1. intermetallic BaMg2AuZn (space group I4mm), (100) surface, film 6.7 angstroms in thickness: HSE06 (remark: doubtful: it includes the strain energy of another functional's geometry) surface energy per unit area 0.67 J m⁻²